Calculated properties

At the r2SCAN+rVV10 level, Tl (0001) in contact with Al-ended LiAlO₂ (101) (remark: this method failed a lab check: a work of adhesion's change between two substrates) shows a separation work of 0.610 J m-2, a work of adhesion W_ad (at most 2γ_metal) of 0.610 J m-2 and a Young contact angle θ_Y of 72.5 °.
According to r2SCAN+rVV10, hexagonal close-packed Lu (101̄0) with an α-Co₂Si (101) overlayer, coincidence cell 3 has an ideal work of separation (W_sep) of 4.16 J m-2, a shortest film–substrate distance of 2.54 angstrom and an interfacial contact potential of 1.34 eV.
According to r2SCAN+rVV10, cubic ScPt (110) with a trigonal Ti₃O (0001) overlayer has an ideal work of separation (W_sep) of 3.39 J m-2, a shortest film–substrate distance of 2.51 angstrom and an interfacial contact potential of 0.986 eV.
At the r2SCAN+rVV10 level, fcc Cu (111) with an orthorhombic RuB₂ (001) overlayer, coincidence cell 2 shows an ideal work of separation (W_sep) of 3.30 J m-2, a shortest film–substrate distance of 2.08 angstrom and an interfacial contact potential of -1.27 eV.
At the r2SCAN+rVV10 level, Fd-3m Si(111) on I4/mmm Bi2O2Se(112), fit 3 shows an ideal work of separation (W_sep) of 1.93 J m-2, a shortest film–substrate distance of 1.64 angstrom and an interface dipole potential of 1.16 eV.
According to r2SCAN+rVV10, P63/mmc Hf(0001) on P-3m1 SrZn2As2(0001) (remark: this method failed a lab check: work of separation) has an ideal work of separation (W_sep) of 2.40 J m-2.
According to r2SCAN+rVV10, hexagonal BaAgP (0001) with a cubic ZrC (100) overlayer (remark: this method failed a lab check: work of separation) has an ideal work of separation (W_sep) of 0.661 J m-2.
According to r2SCAN+rVV10, bilayer LuHCl has a work of adhesion (W_ad) of 0.239 J m-2, a shear stiffness per unit area of 12.5 GPa/nm and an interlayer distance between facing atomic planes of 3.00 angstrom.
According to r2SCAN+rVV10, Ni (001) in contact with anatase-structured TiO₂ (101) (remark: this method failed a lab check: a work of adhesion's change between two substrates) has a separation work of 1.44 J m-2, a work of adhesion W_ad (at most 2γ_metal) of 1.44 J m-2 and a Young contact angle θ_Y of 120 °. Experiment gives Ni on TiO2 a work of adhesion of 1.76 J/m² (liquid metal, sessile drop).
At the r2SCAN+rVV10 level, Im-3m Li(111) on R-3c Ga2O3(0001) (remark: this method failed a lab check: work of separation) shows an ideal work of separation (W_sep) of 2.73 J m-2.
According to r2SCAN+rVV10, P-3m1 CaCd2P2(0001) on F-43m InP(111)B has an ideal work of separation (W_sep) of 1.17 J m-2, a shortest film–substrate distance of 2.45 angstrom and an interface dipole potential of -0.150 eV.
According to r2SCAN+rVV10, Pm-3m HoRh(110) on Fm-3m NaCl(110) (remark: this method failed a lab check: work of separation) has an ideal work of separation (W_sep) of 0.670 J m-2.